Computed values

Q: What does r2SCAN+rVV10 give for the reaction AsH3(g) → AsH2* + H* (dissociative adsorption) at neighbouring atoms of two dimers in one row (bare Ge and bare Ge) on 2×1 reconstruction of the clean Ge(001) surface (2.56 nm² slab cell)?
A: The length of the newly formed As-Ge bond in the product is 2.45 Å and the length of the newly formed H-Ge bond in the product is 1.54 Å.

Task: estimate the r2SCAN+rVV10 result for the reaction AsH2C(CH3)3(g) → AsHC(CH3)3* + H* (dissociative adsorption) at the two atoms of one dimer (bare Ge and bare Ge) on 2×1 reconstruction of the clean Si(001) surface (2.36 nm² slab cell).
Answer: length of the newly formed As-Ge bond in the product 2.44 Å and length of the newly formed H-Ge bond in the product 1.54 Å